| compound | system | functional | remark | binding energy E_b of the copper 2p3/2 level with respect to the Fermi energy after calibration to one experimental line [eV] | Cu 2p3/2 CLS relative to the substrate component [eV] |
|---|---|---|---|---|---|
| uncovered (111) face of copper | surface Cu atom (bonded to 9 Cu, and to Ru of the adsorbate; level with the adsorbate-free surface's top heavy atom) beside reacted tricarbonyl(1,3-cyclohexadiene)ruthenium (split into C8H8O2Ru (on Cu) and CO (on Cu)), areal coverage of 1.14 per square nanometer | RPBE ΔSCF on r2SCAN+rVV10 geometries | its lab check passed, but had no case like this; other products may be lower | 932.64 | -0.17 |